formula & theory & size of the longitudinal piezoelectric coefficient d along c [pC/N] \\
\hline
half-Heusler ZrPdSn & r2SCAN, for one domain at 0 K & 0.0 \\